HISS predicts that near-interface N vacancy in Si4O5N2/Si(001) (site in the amorphous Si4O5N2 film, 1.7 Å off interface 1, CN = 3 (Si)) (remark: one site in one model; the carrier is trapped on other atoms nearby; its rebonding leaves an atom further out short of a bond; not converged with the cell's size; the same calculation in HSE06 missed its lab check) has an Et − Ev (0/-1), Si of 1.06 eV.

r²SCAN on r²SCAN+rVV10 geometries predicts that an F atom (bonded to 2 Hf of the surface) of reacted ClF3 (split into ClF2 (on Hf) and F (on Hf)) on a-HfO2 with F coverage of 6.7 nm⁻² (areal coverage of 0.84 per square nanometer) (remark: one small patch, and a learned potential made the glass; the surface is metastable, as it has a lower form; other products may be lower) has an atoms-in-molecules (AIM) charge on F in the ground state of -0.75 e, a Bader atomic charge q(F) in the core-hole final state, hole charge counted of -0.01 e and a Bader electron gain ΔN of the adsorbate in response to core ionization (overestimates the transferred charge) of 0.25.

ωB97M-V//r²SCAN+rVV10 gives the ligand transfer Cl* + Hdmae → dmae* + HCl (dmae = 2-dimethylaminoethoxide), which hands dmae to a top Cu atom (originally bonded to 3 Cl) on CuCl(110) (1.60 nm² cell) (remark: not checked against measurements; the whole slab distorted, so it may not be the real surface) a reaction energy from the separated reactants to the separated products, in the surface's lowest form found of 0.38 eV.

RPBE on r²SCAN+rVV10 geometries predicts that a ferroelectric o-phase (Pca21) ZrO2 (001) layer between two grounded Mo (110) contacts (single-domain, abrupt, 8 cation planes, bcc Mo strained to the film, polarization zero at cubic fluorite, top interface: 1/2 O out and 1/2 F in per outermost cation, polarization pointing at the top interface) (remark: the same calculation in HSE06 missed its lab check) has a Schottky barrier for electrons ΦBn (P away from the contact) of 1.27 eV, an electron Schottky barrier height with polarization pointing toward the interface of 1.44 eV, a hole barrier Φh at the interface with negative bound polarization charge of 2.67 eV and a Schottky barrier for holes ΦBp (P toward the contact) of 2.50 eV.

r²SCAN on r²SCAN+rVV10 geometries gives a surface Ta atom (bonded to 2 H and 10 Ta, and to C and Si of the adsorbate; 0.2 Å above the adsorbate-free surface's top heavy atom) beside reacted SiHMe3 (split into C3H9Si (on Ta) and H (on Ta)) on bare Ta(110) (coverage 0.81 per nm²) (remark: other products may be lower) an atoms-in-molecules (AIM) charge on Ta in the ground state of 0.37 e and a Bader atomic charge q(Ta) in the core-hole final state, hole charge counted of -0.34 e.

DD-PBE0 on r²SCAN geometries gives interstitial Mo in amorphous TeO2 (charge state 0, ground-state site in each structural model, averaged over models) (remark: not checked against measurements; a learned potential made the glass) a solution energy relative to a free molybdenum atom of -6.74 eV.

PBEsol ΔSCF on r²SCAN geometries gives Hg incorporated on the In sublattice (HgIn) in zinc-blende InP (charge -1, atom: In with 4 P at 2.53 to 2.57 Å, 4.2 Å from the defect) (remark: such values missed their lab check, which had only other elements; one k-point can split like atoms by about 0.3 eV) an In 3d XPS chemical shift relative to the defect-free host of -0.28 eV.

r²SCAN-D4//ωB97X-D3(BJ) gives the gas-phase ligand exchange Hf(N(CH3)2)4 + Zn(C2H5)2 → Hf(N(CH3)2)3(C2H5) + Zn(N(CH3)2)(C2H5) (remark: not checked against measurements) an enthalpy change of the reaction at 298 K of 68.7 kJ/mol.

r²SCAN on r²SCAN+rVV10 geometries predicts that a C atom (in a molecule with no bond to the surface; bonded to 2 H and 2 C) of intact adsorbed (3-aminopropyl)triethoxysilane on α-cristobalite SiO2(101) with 2.4 OSiMe3 and 2.4 OH per nm² (coverage 0.61 per nm²) (remark: one of several forms of this termination) has an atoms-in-molecules (AIM) charge on C in the ground state of 0.05 e, a Bader atomic charge q(C) in the core-hole final state, hole charge counted of -1.09 e and a Bader electron gain ΔN of the adsorbate in response to core ionization (overestimates the transferred charge) of 0.09.

r²SCAN+rVV10 predicts that an unsupported 6-cation-layer slab model of the (11-20) surface of α-Al2O3 (corundum, R-3c) (indexed using lattice constants 4.8 × 4.8 × 13.0 Å, O-to-N exchange, 1 × (3 O out, 2 N in) per face per lateral cell of 36 Å²) (remark: not checked against measurements) has a mean interplanar spacing of cation planes 1 and 2 over both film surfaces, indexed from each surface inwards of 2.351 Å, a mean interplanar spacing of cation planes 2 and 3 over both film surfaces, indexed from each surface inwards of 2.386 Å and a mean interplanar spacing of cation planes 3 and 4 over both film surfaces, indexed from each surface inwards of 2.375 Å.

rev-vdW-DF2 gives CCHCHCHC(ads) → CHCHC(ads) + CHC(ads) on Al/Cu-terminated θ CuAl2(101) (remark: the barrier may be too low, as DFT didn't follow the whole path) a breaking C–C bond length in the transition state of 2.45 Å, an imaginary frequency of the transition state (magnitude, rigid slab) of 195 cm-1, a total net Bader charge of the adsorbed species in the TS geometry of -3.67 e and a change in forward activation energy on including zero-point energy of -0.11 eV.

HSE06 predicts that Si incorporated on the Zr sublattice (SiZr) in m-ZrO2 (neutral charge state, relaxed off-site Si configuration) has an on-site IFC of Si (softest axis) of 26.7 eV/Å², an on-site force constant of Si along the intermediate principal axis of 38.7 eV/Å² and an on-site IFC of Si (stiffest axis) of 41.2 eV/Å².